[r²SCAN+SOC] rhombohedral Ca4Ag3Ge (space group #166), Si-for-Ge substitution, 1 in 4: substitution energy = 0.53 eV
[GGA-PBEsol] trigonal YSc4InN6 (space group #156), Cd-for-Sc substitution (site 3 of 4), 1 in 12: substitution energy = 6.10 eV
[PET-OMat-S (machine-learned potential)] monoclinic Y5Se5S2 (space group #12), P-for-S substitution, 1 in 6: substitution energy = 1.46 eV
[HSE06 hybrid DFT] Hg5S2Te3 (space group I-4m2), I substituting for S, 1 in 10 (remark: doubtful: it includes the strain energy of another functional's geometry): substitution energy = -0.26 eV
[HSE06 hybrid DFT] rhombohedral AgAsO3 (space group #148), Li-for-Ag substitution, 1 in 8 (remark: doubtful: it includes the strain energy of another functional's geometry): substitution energy = -3.45 eV
[r²SCAN+rVV10] L12 Ni3Si, Cd-for-Ni substitution, 1 in 24: substitution energy = 2.17 eV
[DFT-LDA] triclinic CdHgZnS3 (space group #1), Li-for-Zn substitution, 1 in 4 (remark: doubtful: it includes the strain energy of another functional's geometry): substitution energy = -0.24 eV
[HSE06 hybrid DFT] tetragonal PdAl5 (space group #140), Ga-for-Al substitution (9-fold site), 1 in 40: substitution energy = 0.04 eV
[vdW-DF3-opt1] hexagonal WSi2, Cu-for-Si substitution, 1 in 18 (remark: doubtful: it includes the strain energy of another functional's geometry): substitution energy = -0.06 eV
[GGA-PBEsol] triclinic Cs2ZnP2Se6 (space group #2), Cl-for-Se substitution (site 1 of 6), 1 in 24: substitution energy = -0.31 eV
[PET-OMAD-S (machine-learned potential)] Ni6Sn7Bi (space group Pm), Pb substituting for Sn (site 5 of 7), 1 in 14: substitution energy = 0.68 eV
[HSE06 hybrid DFT] orthorhombic MoPtNi2 (space group #62), Al-for-Pt substitution, 1 in 8 (remark: doubtful: it includes the strain energy of another functional's geometry): substitution energy = 0.02 eV
[MACE-MPA-0 (machine-learned potential)] monoclinic SrPd4Al8 (space group #12), Pt-for-Pd substitution, 1 in 8: substitution energy = -0.44 eV
[r2SCAN meta-GGA] triclinic Cu2ZnSnS3Se (space group #1), Te-for-S substitution (site 2 of 3), 1 in 12: substitution energy = 0.93 eV
[optB86b-vdW] tetragonal SnGe2 (space group #119), Sb-for-Ge substitution (next to 4 Sn), 1 in 20 (remark: doubtful: it includes the strain energy of another functional's geometry): substitution energy = 0.33 eV
[GGA-PBEsol] cubic CuH3NCl (space group #199), O-for-Cl substitution, 1 in 8: substitution energy = 1.49 eV